## intermetallic CoPd2 (space group C2/m), (1 0 0) surface, 9.7-Å-thick slab
MEAM (force field) results
surface energy: 1.9 J/m²

## CaTi2Ir3 (space group P4/mmm), (101) surface, 8.7 Å film
r²SCAN+SOC results
remark: doubtful: it includes the strain energy of another functional's geometry
surface energy: 2.3 J/m²

## RhAsP (space group P21/c), (0 0 1) surface, 8.2-Å-thick slab
r²SCAN+rVV10 results
remark: doubtful: it includes the strain energy of another functional's geometry
surface energy: 1.5 J/m²

## MgNi6Ge6 (space group P6/mmm), (10-11) surface, 11.4 Å film
PBEsol results
surface energy: 1.2 J/m²

## indium gold antimonide (InAu2Sb) (space group P-6m2), (11-20) surface, 6.5-Å-thick slab
MACE-MPA-0 (machine-learned potential) results
surface energy: 0.5 J/m²

## ZnAlPS (space group R3m), (11-20) surface, 5.7-Å-thick slab
LDA results
remark: doubtful: it includes the strain energy of another functional's geometry
surface energy: 0.9 J/m²

## intermetallic Ti2NbPd (space group P4/mmm), (1 1 0) surface, 9.0-Å-thick slab
HSE06 results
remark: doubtful: it includes the strain energy of another functional's geometry
surface energy: 2.1 J/m²

## WC-type ZrSe, (11-20) surface, 5.3-Å-thick slab
MS-PBEl results
remark: doubtful: it includes the strain energy of another functional's geometry
surface energy: 1.3 J/m²

## ordered Zr0.5Ti1.5VC3 (space group C2/m), (1 0 0) surface, 13.7-Å-thick slab
r²SCAN+D3(BJ)-ATM+SOC results
remark: doubtful: it includes the strain energy of another functional's geometry
surface energy: 3.8 J/m²

## intermetallic Ag2Cu3 (space group P4/mmm), (1 0 0) surface, 9.8-Å-thick slab
EAM (force field) results
surface energy: 1.2 J/m²

## intermetallic Fe5CoNi4 (space group P4/mmm), (1 1 0) surface, 7.0-Å-thick slab
PBEsol results
surface energy: 2.8 J/m²

## intermetallic ScRhPtIn (space group I-4m2), (1 0 0) surface, 6.4-Å-thick slab
PBEsol results
surface energy: 1.7 J/m²